With r2SCAN, we obtain for an O vacancy with added NH near the interface of amorphous Al2O3 on amorphous InGaZnO4 (within non-crystalline Al2O3, 5.1 Å from interface no. 1) (remark: one site in one model; this method missed its lab check) a r(N-H) at charge 0 of 1.021 angstrom, an ωe of the N-H stretch, charge state 0 of 3432 cm-1, an anharmonic N-H stretch wavenumber, charge state 0 of 3286 cm-1, a harmonic N-D stretch wavenumber at charge state 0 of 2508 cm-1 and an anharmonic N-D stretch wavenumber at charge state 0 of 2429 cm-1.
With r2SCAN, we obtain for a regular Si-Si bond with added H and NH2 near the interface of SiO2 on Si(001) (model 2) (1.9 Å deep in Si, measured from interface 1) (remark: one site in one model; this method missed its lab check) a r(N-H) at charge 0 of 1.015 angstrom, an ωe of the N-H stretch, charge state 0 of 3511 cm-1, an anharmonic N-H stretch wavenumber, charge state 0 of 3367 cm-1, a harmonic N-D stretch wavenumber at charge state 0 of 2565 cm-1 and an anharmonic N-D stretch wavenumber at charge state 0 of 2488 cm-1.
Calculations on an O vacancy with added NH near the interface of amorphous SiO2 on amorphous InGaZnO4 (model 2) (0.5 Å into the amorphous InGaZnO4 from interface 2) with r2SCAN (remark: one site in one model; this method missed its lab check) yield a r(N-H) at charge 0 of 1.021 angstrom, an ωe of the N-H stretch, charge state 0 of 3427 cm-1, an anharmonic N-H stretch wavenumber, charge state 0 of 3278 cm-1, a harmonic N-D stretch wavenumber at charge state 0 of 2504 cm-1 and an anharmonic N-D stretch wavenumber at charge state 0 of 2424 cm-1.